Within PBE+U, CsMnNiF6 [#74] is found to have a magnetic moment per atom of 0.2 Bohr magnetons per atom.

In3AlO6 [R3] (+2.4% biaxial strain in the (0001) plane, other dimensions held) was studied in DFT (PBE), where its calculated band-gap energy equals 1.2 eV.

HfTi2N3 [#139] was studied in DFT (PBEsol), where its unit cell dimension a equals 3.058 Å, its unit cell dimension c equals 12.98 Å, its theoretical density equals 8.648 g/cc and its mean nearest-neighbour distance equals 2.089 Å.

Within DFT-LDA, La2TiFeO6 [#123] is found to have a near-Fermi-level density of states (DOS, window half-width ≈ 0.2 eV) of 0.392 states/eV per atom, a spin polarisation in the vicinity of the Fermi level of -55.72 % and a maximum spin magnetic moment on a single atom of 0.854 μB.

ZrCuPb2 [#129] was studied in PET-MAD-S 1.6 (machine-learned potential), where its V/N equals 22 Å³ per atom.

Within r2SCAN meta-GGA, TiGe2O6 [#5] (cell parameters taken from TiSi2O6) is found to have an orientationally averaged effective hole mass (harmonic average) of 3.557 m0.

Within PBE+U, Na2Mn2O3F2 [#12] is found to have a formation energy of -2.1 eV atom⁻¹.

ordered Ge0.5Si5.5C [#160] ((0001) biaxial strain, ε = +1.2%) was studied in DFT (PBEsol), where its out-of-plane strain ε_⊥ for the (0001) orientation equals -0.532 %.

Within DFT (PBEsol), Ag3Cu3Sn2 [Pm] (-2% biaxial strain in the (001) plane) is found to have a maximum distance from Cu to its first-shell neighbors of 3.050 Å and an out-of-plane strain ε_⊥ for the (001) orientation of 3.010 %.

An atomically thin sheet of ordered W0.5Mo0.5Se2 was studied in PET-OMAD-S (machine-learned potential), where its average two-dimensional elastic modulus E_2D equals 108.9 N/m.

Within DFT (PBE), BaSrHfZrO6 [#131] (remark: doubtful: it includes the strain energy of another functional's geometry) is found to have a formation energy of -3.3 eV atom⁻¹.

Within DFT-LDA, Hf4Ni7Ge6 [#229] ((001) biaxial strain, ε = +3%) is found to have a near-Fermi-level density of states (DOS, window half-width ≈ 0.4 eV) of 0.720 states/eV per atom.

Within DFT (PBEsol), antifluorite Li2Te (remark: without LO-TO splitting) is found to have a highest Γ-point phonon frequency of 307 cm^-1.

HfVSe4 [Pc] was studied in DFT (PBEsol), where its V/N equals 21 Å³ per atom.

Al2B2N3P [P3m1] was studied in MS2, where its near-Fermi-level density of states (DOS, window half-width ≈ 0.2 eV) equals 0.214 states/eV per atom.

Zr3Mn2Ge6 [#59] was studied in DFT (PBE), where its maximum spin magnetic moment on a single atom equals 2.110 μB.